First-principles data

| Formula | Space group | Case | Method | Electronic DOS in a window of about ±0.4 eV centered on the Fermi energy [states/eV per atom] |
|---|---|---|---|---|
| Au2Cu3InSn6 | P-3m1, no. 164 | neutral antisite Cu on the Sn sublattice (site 1 of 3), 36-atom cell | r²SCAN+SOC | 0.365 |
| Ta2WCN2 | P1, no. 1 | O atom occupying a N lattice site (site 2 of 2), 1 in 12 | mBEEF | 0.199 |